Computed values

1. amorphous SiO₂ surface with an OH density of 4.1 nm⁻², HfCl4 adsorbed on a full inhibitor layer of 1,3-dimethylimidazol-2-ylidene (bound by IMe + H* → C5H9N2*; 0.7 per nm²), 1.45 nm² of surface per supercell: transition-state theory on rev-vdW-DF2//r2SCAN+rVV10 (remark: not checked against measurements; one patch of a glass that a learned potential made; the slab has a lower form; with estimated vibrations) activation energy for molecular desorption from the Arrhenius equation at 250 °C 1.98 eV, decadic logarithm of the molecular desorption rate constant in s⁻¹ at 150 °C -5.6, decadic logarithm of the molecular desorption rate constant in s⁻¹ at 250 °C -1.1, decadic logarithm of the molecular desorption rate constant in s⁻¹ at 350 °C 2.0